Calculated properties

r2SCAN+D3(BJ) gives Ag1 O5 Se2 in No. 15 (-4.5% (001) biaxial strain) an E_strained − E_unstrained of 12.94 meV atom⁻¹ and a mean in-plane normal stress in the tension-positive convention of -2.719 GPa.
DFT (r2SCAN) predicts that C5 Cr1 Si2 Ta2 in No. 156 has a total magnetic moment per atom of 0.17 μB/atom.
DFT (r2SCAN) predicts that Hg4 Se2 Te3 Zn1 in No. 119 (-0.5% (001) biaxial strain) has a V/N of 31.6 Å³ per atom.
r2SCAN+rVV10 predicts that NbSnPtTe6 in R3 (-1% biaxial strain in the (0001) plane) has an out-of-plane strain ε_⊥ for the (0001) orientation of 1.312 %.
PET-OMat-S (machine-learned potential) predicts that A15 V3Au has a bulk modulus K of 177 GPa.
HSE12 gives Ga1 Mn2 Nb1 in No. 225 (nonmagnetic calculation) an electronic DOS in a window of about ±0.4 eV centered on the Fermi energy of 0.975 states/eV per atom and a total energy relative to the ferromagnetically initialized calculation of 2389 meV per Mn atom.
DFT (r2SCAN) predicts that C1 Ga1 Ti3 in No. 221 (biaxially strained by +3% in the (001) plane, cell otherwise fixed) has an average nearest-neighbor distance of 2.279 Å, a minimum first-shell distance around Ti of 2.073 Å and a longest Ti–neighbour distance in the first coordination sphere of 2.135 Å.
DFT (r2SCAN) predicts that Co8 Ir1 Ni1 in No. 156 has an electronic DOS in a window of about ±0.2 eV centered on the Fermi energy of 0.725 states/eV per atom, a spin polarization near E_F of -51.19 % and a max. atomic spin moment m_s of 1.894 μB.